Simulation summary

r²SCAN predicts that w-AlN:Y with Y at 16.7% of cation sites (zero external stress, single Al40Y8N48 SQS cell, concerted ferroelectric switching via layered hexagonal geometry) (remark: not checked against measurements) has an activation barrier for ferroelectric switching of 245.9 meV per formula unit and a relative energy of the reversed state (initial state = 0, dopants not redistributed) of 5.0 meV per formula unit.